V_O–Cl complex near the interface of SiO2 with Si3N4, 0.2 Å into the amorphous Si3N4 from interface 1
functional: HSE
remark: one site in one model; a metastable level; this method missed its lab check
transition level above valence band of amorphous Si3N4 (+1/0): 2.49 eV